Simulation summary

Task: estimate the DFT (PBE) result for Li2CoSn (P-3m1).
Answer: largest spin moment on one atom 0.660 μB

Task: estimate the vdW-DF-cx result for ordered TiCl1.5I1.5 (Pm) ([010] axis strained uniaxially by +0.75%).
Answer: largest spin moment on one atom 0.001 μB, energy relative to the unstrained cell 0.150 meV/atom and uniaxial stress, positive in tension 0.408 GPa